| Formula | Space group | Case | Method | Remark | Result |
|---|---|---|---|---|---|
| NiAl | No. 221 | (2 -1 1) free surface, unreconstructed, vicinal to Al-ended (100), lowest-energy edge termination in PBEsol at midway chemical potentials, whose least coordinated atom is Al with 6 neighbours, stoichiometric | r2SCAN+rVV10 on rescaled PBEsol geometries | not checked against measurements | work function 4.1 eV |
| gaseous propene | - | C atom (bonded to 2 H and C), free molecule | r2SCAN+rVV10 | - | bond length C-H 1.08 Å; bond length C-C 1.33 Å |
| Al3Sc | No. 221 | randomly distributed substitutional Sc on Al sites, 16% of Al sites, equivalent to 12.0 per 100 total lattice sites | r2SCAN on PBEsol geometries | - | rough share of the projected density of states at the Fermi level (on Sc) 87 %; rough share of the projected density of states at the Fermi level (on Al) 13 % |
| amorphous SiO2 surface carrying 4.1 × 10¹⁴ OH/cm² | - | band of the symmetric Si-C stretch of CH3 bonded to Si (mixed with the motion of the slab's own bonds; one mode per cell) at the reacting site after the step O-H* + SiMe3(OEt) → O-SiMe3* + EtOH, in-plane cell area of 1.5 nm² | rev-vdW-DF2 | one small patch, and a learned potential made the glass; the product may have lower forms | mean length of the stretching bonds 1.867 Å |
| clean Rh(111) surface | - | C atom (bonded to H, 2 C and Co; one of 5 alike) of intact adsorbed CoCp(CO)2, coverage = 1.01/nm2 | RPBE ΔSCF on r2SCAN+rVV10 geometries | not checked against measurements; at best metastable, as a reacted form is lower | core-level C 1s binding-energy shift (relative to C bonded to H, 2 C and Co in gaseous CoCp(CO)2, after adding the adsorbate-free surface's work function) -1.82 eV |
| N on O's site in amorphous In-Ga oxide (In:Ga = 2:1) | - | at an O site originally bonded to Ga at 1.92 Å, Ga at 1.93 Å, In at 2.12 Å, In at 2.17 Å | HSE | a learned potential made the glass; not checked against measurements, and a related check on crystals missed; a single hole may be bound too weakly; one site in one model | transition level below conduction band (+1/0) 0.66 eV; transition level below conduction band (0/-1) 1.21 eV; transition level above valence band (+1/0) 1.85 eV; transition level above valence band (0/-1) 1.30 eV |
| single Ni atom on freestanding monolayer 1H-MoSe2 with one Mo and its six coordinating Se atoms removed | - | adsorbed state, relaxed | r2SCAN+rVV10 | this method missed its lab check | distance from the sheet's mid-plane 0.28 Å |
| GaN | No. 216 | Be substituting for Ga at an intrinsic stacking fault (ISF) on (111), charge state -1 | r²SCAN | not checked against measurements | segregation energy (on the site nearest the fault plane, negative if bound, from the side of the polar fault on which the guest's energy is lower) 0.096 eV; segregation energy (on the lowest site near the fault, negative if bound, from the side of the polar fault on which the guest's energy is lower) 0.000 eV |
| gaseous WH2Cl3⁺ | - | singlet, cation of: trichlorodihydridotungsten | PBE0-D3(BJ)//ωB97X-D3(BJ) | - | electronic energy of the triplet relative to the singlet 0.40 eV |
| an adlayer of atomic Al on Mo(111) | - | 1.2 nm² cell | RPBE//rev-vdW-DF2 | not checked against measurements; lies above a mixture of thinner and denser layers in rev-vdW-DF2 | mean formation energy per adsorbate (2.5 per nm², against Al(s)) -1.22 eV |
| reaction Ru(tmm)(CO)3(g) + 6 AlH3(N(CH3)3)(g) → RuAl6(s) + CH3C(CH2)CH3(g) + 6 N(CH3)3(g) + 3 CO(g) + 8 H2(g) | - | tmm: trimethylenemethane | rev-vdW-DF2 | this method missed its lab check, putting depositions too far uphill | electronic reaction energy -0.83 eV; reaction free energy with each gas at 1 bar (200 °C) -7.78 eV; reaction free energy with each gas at 1 bar (300 °C) -9.16 eV; reaction free energy with each gas at 1 bar (400 °C) -10.54 eV |
| RuAl | No. 221 | freestanding 0.95-nm-diameter nanowire oriented along the [100] direction, Al8Ru8 per period, 16 atoms in total | RPBE on rescaled r2SCAN geometries | functionals differ widely on its moments | largest atomic magnetic moment 0.42 μB; lowest atomic magnetic moment (negative if opposed to the largest) 0.00 μB; net sum of the atomic magnetic moments (per 16-atom cell) 1.30 μB |
| NCO⁻ formation from PH2(NCO) by gas-phase DEA with loss of neutral PH2 | - | - | CCSD(T)//ωB97X-D3(BJ) | not checked against measurements | thermochemical threshold energy at 0 K -0.04 eV |
| free-standing (110) slab of polar orthorhombic (Pca21) Hf0.5Zr0.5O2 with 8 cation layers | - | c as the polar axis, Hf and Zr alternating plane by plane, each face of the 37 Å² slab cell carrying 1 × (NH instead of O) | r2SCAN+rVV10 | not checked against measurements; sensitive to the arrangement of H; the k-mesh can miss a band edge | electron affinity (from the bulk band edge, mean of both faces) 1.46 eV |
| single NO molecule on suspended single-layer h-BN containing a one-ring, six-atom vacancy with 6 singly H-terminated edge atoms | - | - | HSE06-D3(BJ) on r2SCAN+rVV10 geometries | r2SCAN+rVV10 missed its lab check on the few such cases measured; the molecule can also react with the sheet | adsorption energy (in its physisorption well, negative if bound) -0.095 eV |
| a Si dangling bond (backed by three Si) near the interface of Al2O3 on Si(001) | - | 0.5 Å into the Si from interface 2, the lower (001) face of Si against Al2O3, total charge +1, reaction: Si-H + H on an anion → bare Si + H2 | HSE | one path at one site in one model; this method missed its lab check | energy of the initial state relative to the neutral dangling bond alone, H2 in the gas and a hole at the valence edge of Si -1.81 eV; energy of the transition state relative to the neutral dangling bond alone, H2 in the gas and a hole at the valence edge of Si 0.18 eV; energy of the final state relative to the neutral dangling bond alone, H2 in the gas and a hole at the valence edge of Si -0.09 eV |
| Si | - | Re_i center, charge -1, spin 1, about Td symmetry, nucleus: Si with 4 Si at 2.35 to 2.36 Å, 5.94 Å from the atom with the most spin, mean of 12 alike | HSE | sensitive to the k-mesh; the isotropic part lacks core polarization | isotropic ²⁹Si hyperfine coupling a -7.89 MHz; axial ²⁹Si hyperfine coupling b (A∥ = a + 2b) -0.38 MHz |
| interstitial H solute at the (131) twin grain boundary in C54-type TiSi2 | - | solute coverage 1.37 nm⁻², axes a < b < c | PBEsol + Landauer transport | the same calculation in r2SCAN missed its lab check on pure metals' clean boundaries; may not be converged | specific resistance added to the clean boundary's 0.020 fΩ m²; specific resistance 1.94 fΩ m²; mean electron reflection probability 54.8 %; Landauer conductance per area 0.2818 ×10¹⁵ S/m² |
| clean monoclinic HfO2(-111) | - | ordered monolayer of the carboxylic acid C5H10O2 (R-COOH → RCOO* + H*, R = butyl, H* on a surface anion), 2.29 molecules/nm², 1 per cell | r2SCAN+rVV10 on rev-vdW-DF2 geometries | not checked against measurements | reaction energy per molecule (from the uncoated surface and the gas, negative if favourable) -3.22 eV |
| the gas-phase dissociative electron attachment e⁻ + CCl2I2 → CClI2⁻ + Cl | - | - | B2GP-PLYP-D3(BJ)//ωB97X-D3(BJ) | not checked against measurements | thermochemical threshold energy at 0 K 0.53 eV |
| amorphous Si44O66 cell representing SiOₓ at x = 1.5 | - | one H2 molecule, single-cell bottleneck in a ring containing 7 silicon and 7 oxygen atoms, center-to-nearest-atom distance 2.29 Å in the pristine glass, closest approach 2.36 Å between H and O | r2SCAN+rVV10 | the glass is a bond-switching model | length of the hop over the barrier 6.0 Å; largest net move of an atom of the glass in the hop over the barrier 0.1 Å; barrier of that single hop from its shallower side (at coarser settings) 0.37 eV; barrier of that single hop from its deeper side (at coarser settings) 0.40 eV |
| wurtzite ZnO | - | (0001) film at -2% biaxial strain | LDA | not checked against measurements | longitudinal sound speed along c at open circuit 6.99 km/s |
| IrCl2* → IrCl* + Cl* step on the Si-terminated IrSi(011) slab (axes b < a < c) | - | - | harmonic transition-state theory on RPBE//rev-vdW-DF2 | the saddle has no imaginary mode on a rigid slab | log10 of the forward rate constant in s⁻¹ (200 °C) 12.6; log10 of the forward rate constant in s⁻¹ (300 °C) 12.5; log10 of the forward rate constant in s⁻¹ (400 °C) 12.5; log10 of the backward rate constant in s⁻¹ (300 °C, per site at unit coverages) 6.8 |
| aluminum-doped tetragonal ZrO2 (space group P42/nmc) with Al on 6.25% of its cation sites and compensating vacancies on 1.56% of its O sites | - | in-plane lattice fixed to the polar phase's (001) plane at 0% biaxial strain, most stable orientation of this phase, one Zr30Al2O63 special quasirandom structure | r2SCAN+rVV10 | - | mean Born effective charge of Al 3.26 e; mean Born effective charge of Zr 5.33 e; mean Born effective charge of O -2.64 e |
| amorphous WO3 with 4.1 OH per nm² (a model of tungsten's native oxide) | - | reaction O-H* + Ru(EtCp)2 → O-Ru(EtCp)* + EtCpH (Ru(EtCp)2 = bis(ethylcyclopentadienyl)ruthenium) at a full inhibitor layer of trimethoxy(propyl)silane (bound by Si(nPr)(OMe)3 + H* → SiC5H13O2* + CH4O; 2.0 per nm²), 1.46 nm² cell, gas at 10 Pa | transition-state theory on r2SCAN+rVV10 | not checked against measurements; a surface atom is drawn up, over an unknown barrier; no saddle was found; one patch of a glass that a learned potential made; the products lie above the transition state; with estimated vibrations | log10 of the net rate per site in s⁻¹, ignoring competing reactions (150 °C) -32.0; log10 of the net rate per site in s⁻¹, ignoring competing reactions (250 °C) -26.2; log10 of the net rate per site in s⁻¹, ignoring competing reactions (350 °C) -22.2 |
| H loss from cyclo[C(CHCH)CHCHCHCHCH]* to the surface, giving cyclo[C(CHC)CHCHCHCHCH]* + H*, on Ru(10-15) | - | - | optB88-vdW//rev-vdW-DF2 | not checked against measurements | reaction energy (each species adsorbed separately) -0.43 eV |
| Mo(110)/m-HfO2(010)/Mo(110) stack with 5.6 extra O atoms per nm² | - | Hf atom (bonded to 6 O at 2.04 to 2.31 Å; 2.7 Å into the monoclinic HfO2(010) from the electrode's outer plane) in a stack | r²SCAN | one small model of the interface | Bader charge of Hf (ground state) 2.54 e; gain of electrons on the atom with a core hole (in the bands within about 1 eV of the Fermi level) 0.48 |
| decomposition of chemisorbed or physisorbed SiF2N(CH3)2 to surface-bound SiFN(CH3)2 and F on Ni/Si-terminated NiSi(111) | - | - | harmonic transition-state theory on rev-vdW-DF2 | this method missed its lab check on barriers; the surface itself rearranges; no saddle, as the path falls straight to the products | log10 of the backward rate constant in s⁻¹ (300 °C, per site at unit coverages) 5.0 |
| gaseous Mo(PhEt)(CO) | - | name: carbonyl(ethylbenzene)molybdenum | ωB97M-V//ωB97X-D3(BJ) | - | change in the cation's energy on relaxing from the neutral's geometry -0.22 eV; change in the anion's energy on relaxing from the neutral's geometry -0.14 eV |
| SiBCN glass (H atomic fraction 8%, model stoichiometry Si28B24N54C8H10) | - | reaction Si-N + H2 → Si-H + H-N of one molecule with one Si-N bond, single representative site, r(Si–N) = 1.75 Å, 4 N on the attacked Si, 1 B + 2 Si on the leaving N, angles to the bond 109°/129° | rev-vdW-DF2 on r2SCAN+rVV10 geometries | barely checked against measurements; the glass is a bond-switching model; this glass's gap and easiest reactions may be those of defects; probably about 0.2 eV too low, to judge by coupled cluster on molecules; the attacked bond doesn't fully break | transition-state energy (relative to the free gas and the empty glass) 2.87 eV; activation barrier (from the molecule's lowest state beside the bond) 2.48 eV |
| the second intermediate in the aqueous cleavage of the Zr-O bond of Zr(OH)3-OZr(OH)3 (a cluster model of ZrO2) by H2PO4⁻ | - | 3 further explicit waters, etchant at 1 mol/L, a path on which the metal first binds the new group; at this point: with the bond whole and a new group other than water on the metal | ωB97M-V/SMD//B3LYP-D4 | - | Zr-O Wiberg bond order (bond to the leaving group) 0.46; intrinsic atomic orbital charge on the central Zr 1.79 e; intrinsic atomic orbital charge on the leaving O -0.82 e |
| loss of one Cl atom from adsorbed TaCl3 to the surface, forming TaCl2* and Cl*, on Si-terminated TaSi2(10-12) | - | - | r2SCAN+rVV10//rev-vdW-DF2 | the same calculation in rev-vdW-DF2 missed its lab check; the surface itself rearranges; the saddle is mainly another motion than the bond's breaking | activation barrier from the adsorbed reactant 0.59 eV |